First-principles data

HSE06 run on VSeI (I-4m2) finished: calculated smallest direct gap = 1.48 eV, calculated band gap including spin-orbit coupling = 1.48 eV
r²SCAN + spin-orbit coupling run on BaYInO4 (P2_1/c) finished: hole-band spin splitting = 0.00 meV, valence-band linear Rashba/Dresselhaus spin-splitting coefficient = 0.00 eV Å, conduction-band spin splitting = 0.00 meV, conduction band spin splitting parameter α_c = 0.00 eV Å
r²SCAN+rVV10 run on Li3Pm2DyTe6 (C2/m) finished: shortest Li–Te bond length = 3.03 Å, shortest Dy–Te bond length = 3.07 Å, shortest Pm–Te bond length = 3.13 Å
r2SCAN run on Zr2Pt9Al (P4/mmm) finished: DOS at the Fermi level (SOC included) = 0.33 per eV per atom, cohesive energy with SOC = 6.05 eV/atom
r2SCAN run on AgPbBiF6 (P-31c) finished: effective mass of electrons = 1.10 m_e
r2SCAN run on Ca3MgSi2O8 (tricalcium magnesium disilicate) (C2/c) finished: principal component of the electric field gradient at the magnesium site = -0.75 ×10²¹ V/m², quadrupole asymmetry parameter for magnesium = 0.71, Mg quadrupolar coupling constant C_Q (absolute value) = 3.62 MHz, highest NQR transition frequency for Mg = 1.00 MHz, principal component of the electric field gradient at the silicon site = -2.30 ×10²¹ V/m², quadrupole asymmetry parameter for silicon = 0.64
r2SCAN run on YZr3Al8 (R3m) finished: net spin moment = 0.0 μB per atom
r²SCAN+rVV10 run on C32H36Al2Cl2CrN2S2 (P-1) finished: shortest Al–Cl bond length = 2.32 Å